compound & symmetry & system & method & remark & result \\
\hline
Pb7C3Ge4 & R3m & - & PET-MAD-S 1.6 (machine-learned potential) & - & lowest optical-branch frequency at the BZ center (negative for an imaginary mode) 18.73 cm-1 \\
MgHgS2 & P-4m2 & - & GW (G₀W₀@PBE) & - & calculated E$_{g}$ 2.00 eV \\
ordered Hg$_{0.5}$Cd$_{0.5}$Se & #156 & - & PBE0 & - & calculated E$_{g}$ 1.03 eV \\
ordered In$_{0.25}$Ga$_{0.75}$Se & #156 & - & PBE+D3(BJ) & - & lowest optical-branch frequency at the BZ center (negative for an imaginary mode) 18.13 cm-1 \\
Au$_{2}$Cs$_{2}$I$_{3}$Cl$_{3}$ & #42 & - & PET-OMAD-S+D3(BJ) (machine-learned potential) & - & volume per atom 32.2 A^3/atom \\
AlGaPSb & #25 & - & DFT-PBE & - & calculated E$_{g}$ 0.22 eV \\
ScLaSi2O7 & C2 & - & DFT-PBE & doubtful & directionally averaged hole effective mass (harmonic mean) 2.029 m_0 \\
NiCoGe$_{2}$ & #31 & shear strain of +4.5% between the [001] and [010] directions & rSCAN & - & electronic density of states near the Fermi level (within about 0.2 eV) 0.320 states/eV per atom \\
ordered Cd$_{0.8}$Hg$_{0.2}$Te & #8 & - & vdW-DF-C09 & - & volume per atom 33.9 A^3/atom \\
SnCaO$_{2}$ & #99 & - & DFT-PBE & - & effective mass of electrons 0.37 m_0 \\
SnGe2O6 & C2 & +1% biaxial strain in the (010) plane & DFT-PBEsol & - & out-of-plane strain ε$_{⊥}$ for the (010) orientation -0.659 % \\
AlIn$_{2}$ScO$_{6}$ & #146 & - & DFT-PBE & doubtful: it includes the strain energy of another functional's geometry & enthalpy of formation -2.31 eV per atom \\